First-principles data

crystal & space group & method & GH [GPa] & VRH-averaged elastic modulus E [GPa] & C11 [GPa] & C12 [GPa] & C13 [GPa] & C33 [GPa] \\
\hline
CaLaCo4Ge4 & P4/mmm, no. 123 & PET-OMat-S (machine-learned potential) & 55.91 & 141.0 & 176.4 & 56.55 & 73.55 & 129.3 \\